r2SCAN+rVV10 with HSE06 band edges gives chlorine incorporated on the antimony sublattice in ordered AlSb$_{0.75}$As$_{0.25}$ (P$\bar{4}$3m) (an ordered alloy) a highest stable charge of 2 e and a lowest stable charge of 0.00 e. HSE06 gives tin incorporated on the aluminum sublattice in ordered Ga$_{0.75}$Al$_{0.25}$P (P$\bar{4}$3m) (an ordered alloy) (remark: a further charge may be stable; this method missed its lab check) a highest stable charge of 1 e and a lowest stable charge of 0.00 e. r2SCAN with HSE06 band edges gives the nitrogen interstitial in cubic Sc$_2$O$_3$ (Ia$\bar{3}$) (remark: a lower state may be missing; a further charge may be stable) a highest stable charge of 3 e. r2SCAN+rVV10 with HSE06 band edges gives interstitial Mn in 2H-MoTe2 (P63/mmc) (remark: a lower state may be missing; a charge may not be stable; a further charge may be stable) a highest stable charge of 1 e and a lowest stable charge of 0.00 e. DD-RSH-CAM gives titanium incorporated on the aluminum sublattice in ordered Ga$_{0.5}$Al$_{0.5}$Sb (P$\bar{4}$m2) (an ordered alloy) (remark: this method missed its lab check) a highest stable charge of 0.00 e and a lowest stable charge of -1 e. DD-RSH-CAM predicts that scandium incorporated on the magnesium sublattice in ordered Mg$_{0.75}$Cd$_{0.25}$Te (P$\bar{4}$3m) (an ordered alloy) (remark: a further charge may be stable; this method missed its lab check) has a highest stable charge of 1 e and a lowest stable charge of 0.00 e. DD-RSH-CAM gives scandium incorporated on the germanium sublattice in cristobalite-like GeSe$_2$ (I$\bar{4}$2d) (remark: this method missed its lab check) a highest stable charge of 1 e and a lowest stable charge of -1 e. HSE06 gives Au on Zr's site in ZrSiO4 (I41/amd) (remark: a charge may not be stable; the carriers may be the host's own) a highest stable charge of 3 e. DD-RSH-CAM gives the palladium interstitial in rhombohedral perovskite LaAlO$_3$ (remark: a lower state may be missing; a further charge may be stable; this method missed its lab check) a highest stable charge of 2 e and a lowest stable charge of 0.00 e. HSE06 predicts that iodine incorporated on the sulfur sublattice in B1 PbS (remark: a further charge may be stable; this method missed its lab check) has a highest stable charge of 1 e and a lowest stable charge of 0.00 e. r2SCAN with HSE06 band edges predicts that tin incorporated on the titanium sublattice in anatase TiO$_2$ (remark: a further charge may be stable) has a highest stable charge of 1 e. r2SCAN with HSE06 band edges predicts that niobium incorporated on the magnesium sublattice in ordered Mg$_{0.5}$Zn$_{0.5}$O (Pmc2$_1$) (an ordered alloy) (remark: a further charge may be stable) has a highest stable charge of 3 e and a lowest stable charge of 0.00 e. r2SCAN with HSE06 band edges gives scandium incorporated on the tantalum sublattice in Ta$_3$N$_5$ (Cmcm) (on the 4c site with 6 N neighbours at a mean 2.08 Å) a highest stable charge of 3 e. DD-RSH-CAM predicts that calcium incorporated on the arsenic sublattice in As$_2$Se$_3$ (C2/m) (on the 4i site with 6 Se neighbours at a mean 2.68 Å) (remark: a further charge may be stable; this method missed its lab check) has a highest stable charge of 0.00 e and a lowest stable charge of -1 e. HSE06 gives selenium incorporated on the carbon sublattice in B$_4$C (Cm) (on the 2a site with 6 B neighbours at a mean 1.74 Å) (remark: a further charge may be stable) a highest stable charge of 2 e and a lowest stable charge of -2 e. DD-RSH-CAM predicts that interstitial Ti in Ge4Se3S (P-1) (an ordered alloy) (remark: a lower state may be missing; a further charge may be stable; this method missed its lab check) has a highest stable charge of 3 e and a lowest stable charge of -1 e.